Calculated properties

Calculations on BeMgSi$_2$N$_4$ in Pmn2$_1$ with r2SCAN meta-GGA yield a calculated bandgap of 5.02 eV.

Calculations on GaZn$_2$CuS$_4$ in I$\bar{4}$ with r2SCAN+rVV10 yield a B$_0$ of 85 GPa.

With DFT (PBEsol), we obtain for IrRhSc$_2$ in P4/mmm a total magnetic moment per atom of 0.00 Bohr magnetons per atom.

With r2SCAN+rVV10, we obtain for Ga$_2$InSe$_4$ in Cc a max. principal κ$_L$ (300 K, BTE, r2SCAN) of 0.58 W m⁻¹ K⁻¹.

Calculations on WAl$_2$O$_6$ in P$\bar{3}$1m (temperature: 300, grain: 20, mass of: W, mass: 27.0) with Boltzmann equation in r2SCAN, with W's mass set to 27 yield a direction-averaged κ$_L$ (20 nm grains, 300 K, r²SCAN phonon BTE, one element's mass changed) of 12.61 W m⁻¹ K⁻¹.

Calculations on Lu$_3$Ca$_2$N$_4$ in R$\bar{3}$m with DFT (PBEsol) yield a formation energy per atom of -1.55 eV/atom.

Calculations on NiCo$_2$MnVTaSb$_3$ in Cm (double counting: fixed, bands: r2scan, kelvin: 600) with r2SCAN+DMFT at 600 K with a fixed double counting, paramagnetic, with an assumed rate for phonons yield a ρ(T = 600 K) calculated within DMFT of 518 μΩ·cm and a DMFT Seebeck coefficient at 600 K of -92 uV/K.

Calculations on YSc6Se8 in Immm with r2SCAN meta-GGA yield a density of 4.97 g/cc, an energy above the convex hull of competing phases of 16 meV/atom, a cohesive energy of the solid of 5.16 eV/atom and a density of states at the Fermi level of 0.48 per eV per atom.